First-principles data

1. ordered AlP₀.₂₅As₀.₅Sb₀.₂₅ (Cm): DFT-HSE06 computed smallest direct gap 1.690 eV
2. TaNbO₅ (Pm), +2% biaxial strain in the (001) plane: PET-OMat-S (machine-learned potential) energy relative to the unstrained cell 15.25 meV/atom, mean in-plane stress, positive in tension 8.371 GPa
3. W3MoS4Se4 (Pmm2), +2% biaxial strain in the (010) plane, other dimensions held: GFN1-xTB (tight binding) computed smallest direct gap 1.076 eV
4. Tl₃ClBr₂ (P6̄m2): WC hole mass (harmonic mean over directions) 0.421 m_e
5. In2GaAs3 (Imm2), -1% biaxial strain in the (001) plane: DFT-PBE (remark: without LO-TO splitting) highest zone-center phonon 244 cm-1
6. Au₄InAs (F4̄3m): DFT-PBE (remark: doubtful) density of states within about 0.2 eV of the Fermi level 0.381 states/eV per atom
7. Cd₂Sn₃O₈ (C2/m): DFT-PBEsol volume 13.7 Å³/atom
8. ordered Mg₀.₅Cd₀.₂₅Zn₀.₂₅O (Pm): HSE06@PBE computed smallest direct gap 2.737 eV
9. CHfSiO₆ (P1): DFT-PBE electron effective mass 1.91 m_e
10. Li₈S₃O (Pm3̄m): DFT-PBE volume 13.5 Å³/atom
11. ordered PdGe₀.₅Si₀.₅ (P2₁/m): MACE-MPA-0 (machine-learned potential) bulk modulus 125 GPa
12. ordered Bi₂Se₁.₅S₁.₅, atomically thin sheet: RPBE formation energy -0.27 eV/atom